| crystal | case | theory | remark | result |
|---|---|---|---|---|
| hydroxylated α-Al2O3 (0001) facet with bridge-bonded OH at a surface concentration of 15.3/nm² | Si atom (in C2H7OSi; bonded to O and 2 C, and to O of the surface) of the adsorbed product of the step O-SiMe2(NMe2)* + H2O → O-SiMe2(OH)* + HNMe2 (earlier: SiMe2(NMe2)2 binds at O-H and loses NMe2 as HNMe2), coverage 0.73 per nm² | PBEsol ΔSCF on r2SCAN+rVV10 geometries | not checked against measurements; the product may have lower forms | Si 2p3/2 core-level shift (CLS) referenced to Si with 2 N and 2 C bonded neighbours in an isolated SiMe2(NMe2)2 molecule -0.54 eV |
| bare RuAl(110) | Si atom (in C4H11NSi; bonded to H and N, and to 2 Ru and Al of the surface) of reacted SiH3(NEt2) (split into C4H11NSi (on Al and Ru) and 2 × H (on Ru)), coverage 1.00 per nm² | PBEsol ΔSCF on r2SCAN+rVV10 geometries | not checked against measurements; other products may be lower | core-level Si 2p3/2 binding-energy shift (relative to Si bonded to 3 H and N in gaseous SiH3(NEt2), after adding the adsorbate-free surface's work function) -2.32 eV |
| adsorbate-free W (110) facet | Si atom (in SiH2; bonded to 2 H, and to 3 W of the surface) of the adsorbed product of the step SiH4 → SiH3* + H*, coverage 0.88 per nm² | r2SCAN ΔSCF on r2SCAN+rVV10 geometries | not checked against measurements; the product may have lower forms | Si 2p3/2 chemical shift from silicon bonded to 4 H in the free SiH4 molecule, vacuum-referenced by adding the adsorbate-free surface's work function -2.52 eV; Si 2p3/2 BE shift due to initial-state effects, relative to Si with bonds to 4 H in SiH4 vapor, with the adsorbate-free surface's WF added 1.22 eV; screening contribution ΔE_scr to the Si 2p3/2 XPS shift from Si with 4 H nearest neighbours in SiH4 vapour, after adding the surface's pre-adsorption work function -3.74 eV |
| (2×2)-O/Ru(0001) (0.25 ML, hcp hollow) | Si atom (in Br2Si; bonded to 2 Br, and to O and Ru of the surface) of reacted SiBr4 (split into Br2Si (on O and Ru) and 2 × Br (on Ru)), coverage 0.99 per nm² | RPBE ΔSCF on r2SCAN+rVV10 geometries | not checked against measurements; other products may be lower | Si 2p3/2 chemical shift from silicon bonded to 4 Br in the free SiBr4 molecule, vacuum-referenced by adding the adsorbate-free surface's work function -3.89 eV |